DFT results

Crystal & Space group & System & observed & Method & Remark & Result \\
\hline
Sc2InAlO6 & R3 & neutral indium-on-scandium antisite defect (InSc) (site 1 of 2), 40-atom supercell, referenced to the pure elements & - & MACE-MPA-0+D3(BJ) (machine-learned potential) & - & defect formation energy 4.97 eV \\
Co2NiSi6 & P-3m1 & - & - & rev-vdW-DF2 & doubtful: it includes the strain energy of another functional's geometry & energy of formation -0.45 eV/atom \\
TaW3N4 & C2 & neutral C interstitial, 24-atom cell & - & PBE & - & largest shift of a host atom 0.695 Å \\
MgSiO3 & C2/m & (100) surface, 20.7 Å thick & - & HSE06@PBE & - & electron affinity 2.82 eV \\
TaCo3 & R-3m & (0001) surface, 4.1 Å thick & - & PBEsol & - & work function 5.03 eV \\
Ni2Ge3 & P-3m1 & - & - & PBE & - & volume 15.1 Å³/atom \\
L21 ZrCu2Al & - & (110) surface, 6.6 Å thick & - & PBEsol & - & density of states within about 0.2 eV of the Fermi level 0.638 states/eV per atom \\
zinc-blende GaBi & F-43m & Ge substituting for Ga, 1 in 16 & - & MACE-MPA-0 (machine-learned potential) & - & substitution energy 0.48 eV \\
GdCuAs2 & P4/nmm & (100) surface, 3.9 Å thick & - & PBE & - & largest spin moment on one atom 6.854 μB \\
delta-HfN & - & (001) surface, 20.4 Å thick & - & AM05 & - & density of states within about 0.2 eV of the Fermi level 0.311 states/eV per atom \\
Pb2SeSO6 & Pm & - & - & PBEsol & - & density 6.870 g/cm³; mean distance to the nearest neighbour 1.813 Å; lattice constant a 4.495 Å; lattice constant b 5.407 Å; lattice constant c 6.445 Å; β of the conventional cell 106.5 ° \\
La5Pb3 & P6_3/mcm & substitutional antimony impurity at the lead site (SbPb), 1-in-12 replacement & - & r2SCAN & - & density of states within about 0.4 eV of the Fermi level 0.903 states/eV per atom \\
PbSi3C3Sn & P3m1 & isolated sheet, 2-layer slab & - & PW91 & doubtful & work function 4.11 eV \\
tetragonal Pt2Si & - & (101) surface, 9.8 Å thick & - & PBEsol & - & mean distance to the nearest neighbour 2.392 Å; distance between the film's outermost nuclei 7.683 Å; shortest distance between two atoms 2.354 Å \\
PtPd & C2/m & (100) surface, 9.1 Å film & - & PET-OMAD-S (machine-learned potential) & - & surface energy 1.62 J/m2 \\
tetragonal HfO2 & - & neutral hafnium vacancy (VHf), biaxial ε_∥ = +3% on (001), 24 atoms/cell & undoped HfO2 (monoclinic, P21/c): band gap 6.0 eV (approximate) & HSE06@PBE & - & computed widest gap near the Fermi level 4.112 eV; computed gap between filled and empty levels 1.443 eV; net spin moment of the cell 4 μB; largest spin moment on one atom 0.380 μB \\
HfZrGe2O8 & I-4m2 & - & - & MACE-MPA-0 (machine-learned potential) & - & bulk modulus 194 GPa \\
MoSeTe & P6_3mc & - & - & LDA & - & mean electron mass 0.53 m_e \\
In4AlGaAs6 & Cm & - & - & SevenNet-l3i5 (machine-learned potential) & - & energy of formation -0.30 eV/atom \\
InMnO3 & P63/mmc & Sn substituting for Mn, 12.5% Sn & - & r2SCAN & not the ground state & density of states within about 0.4 eV of the Fermi level 0.108 states/eV per atom; spin polarisation near the Fermi level 94.07 %; net spin moment of the cell 28.98 μB; largest spin moment on one atom 3.440 μB \\
Ba2Pd7Hg3O14 & C2/m & substitutional platinum impurity at the palladium site (PtPd) (site 4 of 4), 1-in-7 replacement & - & r2SCAN & doubtful: it includes the strain energy of another functional's geometry & substitution energy -0.15 eV \\
TaSi2 & P3_112 & - & - & PBE & - & density of states within about 0.4 eV of the Fermi level 0.296 states/eV per atom \\
half-Heusler YNiBi & F-43m & substitutional selenium impurity at the bismuth site (SeBi), 1-in-8 replacement & - & vdW-DF-cx & doubtful: it includes the strain energy of another functional's geometry & substitution energy -0.08 eV \\
Cd4STeSe2 & Pm & - & - & PBE & - & computed band gap 0.53 eV \\
Na5LiC6 & Imm2 & (010) surface, 18.2 Å thick & - & HSE06@PBE & - & computed smallest direct gap 4.547 eV \\
Cu6PAs & P4/mmm & neutral As-on-Cu antisite (next to 4 As and 8 Cu), 32-atom cell & - & PBEsol & - & mean outward shift of the defect site's first shell of neighbours 0.059 Å; largest shift of a host atom 0.109 Å \\
pyrite-type PdAs2 & - & - & - & optB88-vdW & - & density of states within about 0.4 eV of the Fermi level 0.254 states/eV per atom \\
TaOs2Al & Fm-3m & - & - & LDA (VWN) & - & density of states within about 0.4 eV of the Fermi level 0.078 states/eV per atom \\
SnPbSSe & Pmc21 & - & - & rVV10 & - & lattice constant a 4.272 Å; lattice constant b 4.392 Å; lattice constant c 11.95 Å \\
In3GaSb4 & Cm & - & - & optB88-vdW & - & computed gap between filled and empty levels 0.000 eV \\
Pt8GeSi3 & Pm & - & - & PET-OMat-S (machine-learned potential) & - & bulk modulus 172 GPa \\
ZrCuSiAs & P4/nmm & substitutional hafnium impurity at the zirconium site (HfZr), 1-in-8 replacement & - & PBE & - & lattice constant a 3.672 Å; lattice constant c 9.681 Å; mean distance from the doped site to its 8 nearest neighbours 2.786 Å; change in volume per atom -0.118 % \\